Simulation summary

Compound	Space group	Method	Result
orthorhombic intermetallic Pd5PtAl6	No. 71	r2SCAN	Pd 4d PDOS per atom integrated over occupied states 9.4; band center ε_4d − EF of occupied Pd states -4.13 eV; Pt 5d PDOS per atom integrated over occupied states 9.1; band center ε_5d − EF of occupied Pt states -4.42 eV; Al 3p PDOS per atom integrated over occupied states 2.2; band center ε_3p − EF of occupied Al states -4.51 eV
barbosalite (Fe3(PO4)2(OH)2)	-	r²SCAN+U	O 2p PDOS per atom integrated over occupied states 5.1; occupied O 2p band centre relative to the VBM -4.48 eV
NiPd3Zn	C2/m	r2SCAN	Ni 3d PDOS per atom integrated over occupied states 8.7; band center ε_3d − EF of occupied Ni states -2.17 eV; Pd 4d PDOS per atom integrated over occupied states 9.4; band center ε_4d − EF of occupied Pd states -2.82 eV; Zn 3d PDOS per atom integrated over occupied states 10; band center ε_3d − EF of occupied Zn states -7.18 eV
orthorhombic K2Zn4Mn2Si4O15	No. 44	r²SCAN+U	Si 3p PDOS per atom integrated over occupied states 0.9; occupied Si 3p band centre relative to the VBM -5.55 eV; O 2p PDOS per atom integrated over occupied states 5.3; occupied O 2p band centre relative to the VBM -4.15 eV
orthorhombic intermetallic Hf4InSn	No. 65	r2SCAN	Sn 5s PDOS per atom integrated over occupied states 1.3; band center ε_5s − EF of occupied Sn states -8.08 eV; Sn 5p PDOS per atom integrated over occupied states 2.9; band center ε_5p − EF of occupied Sn states -3.35 eV
hexagonal yttrium titanium silicide (YTiSi3)	No. 194	r2SCAN	Y 4d PDOS per atom integrated over occupied states 2.1; band center ε_4d − EF of occupied Y states -3.33 eV; Ti 3d PDOS per atom integrated over occupied states 3.1; band center ε_3d − EF of occupied Ti states -1.96 eV; Si 3p PDOS per atom integrated over occupied states 2.9; band center ε_3p − EF of occupied Si states -3.48 eV
tetragonal intermetallic Fe4PtAl5	No. 123	r2SCAN	Fe 3d PDOS per atom integrated over occupied states 7.0; band center ε_3d − EF of occupied Fe states -2.21 eV; Pt 5d PDOS per atom integrated over occupied states 9.1; band center ε_5d − EF of occupied Pt states -4.43 eV; Al 3p PDOS per atom integrated over occupied states 2.4; band center ε_3p − EF of occupied Al states -4.31 eV
tetragonal intermetallic Hf2Zn2Al	No. 127	r2SCAN	Hf 5d PDOS per atom integrated over occupied states 3.3; band center ε_5d − EF of occupied Hf states -2.16 eV; Zn 3d PDOS per atom integrated over occupied states 9.9; band center ε_3d − EF of occupied Zn states -7.73 eV; Al 3p PDOS per atom integrated over occupied states 3.0; band center ε_3p − EF of occupied Al states -3.12 eV
CsSrF3	Pm-3m	r2SCAN	Cs 5p PDOS per atom integrated over occupied states 5.9; occupied Cs 5p band centre relative to the VBM -4.83 eV; F 2p PDOS per atom integrated over occupied states 5.8; occupied F 2p band centre relative to the VBM -0.46 eV
AgTeO3	P21/c	r2SCAN	O 2p PDOS per atom integrated over occupied states 5.0; occupied O 2p band centre relative to the VBM -3.40 eV
monoclinic YAg2AsSe4	No. 10	r2SCAN	Ag 4d PDOS per atom integrated over occupied states 9.9; occupied Ag 4d band centre relative to the VBM -3.58 eV; Y 4d PDOS per atom integrated over occupied states 1.8; As 4s PDOS per atom integrated over occupied states 2.0; occupied As 4s band centre relative to the VBM -10.54 eV; As 4p PDOS per atom integrated over occupied states 2.6
monoclinic ZnAl2SiO6	No. 15	r2SCAN	Zn 3d PDOS per atom integrated over occupied states 9.9; occupied Zn 3d band centre relative to the VBM -4.14 eV; Al 3p PDOS per atom integrated over occupied states 0.7; occupied Al 3p band centre relative to the VBM -3.25 eV; Si 3p PDOS per atom integrated over occupied states 0.9; occupied Si 3p band centre relative to the VBM -4.04 eV
orthorhombic thallium(I) perchlorate	No. 62	r2SCAN	Tl 6s PDOS per atom integrated over occupied states 2.0; occupied Tl 6s band centre relative to the VBM -1.73 eV; Tl 6p PDOS per atom integrated over occupied states 0.4; occupied Tl 6p band centre relative to the VBM -4.68 eV; Cl 3p PDOS per atom integrated over occupied states 1.4; occupied Cl 3p band centre relative to the VBM -7.33 eV
orthorhombic intermetallic LaMgGa2	No. 62	r2SCAN	Ga 4p PDOS per atom integrated over occupied states 2.6; band center ε_4p − EF of occupied Ga states -2.00 eV
cubic intermetallic WAl12	No. 204	r2SCAN	W 5d PDOS per atom integrated over occupied states 5.6; band center ε_5d − EF of occupied W states -2.30 eV; Al 3p PDOS per atom integrated over occupied states 2.1; band center ε_3p − EF of occupied Al states -3.90 eV
orthorhombic calcium gold indium silicide (Ca2Au3In4Si2)	No. 65	r2SCAN	Si 3p PDOS per atom integrated over occupied states 3.4; band center ε_3p − EF of occupied Si states -3.27 eV